DFT results

Compound	Case	Theory	Remark	IR intensity per cell from the dynamic dipole normal to the surface [km/mol]
(101) surface of α-cristobalite SiO<sub>2</sub> with 4.9 Q³ silanols/nm²	band of the O-H stretch of hydrogen-bonded OH bonded to Si (the highest in wavenumber of 3 such; one mode per cell) at the reacting site after the step O-H* + Si(nPr)(OMe)3 → O-Si(OMe)3* + C3H8, supercell cross-section 1.6 nm²	r²SCAN+rVV10	not checked against measurements; the product may have lower forms	11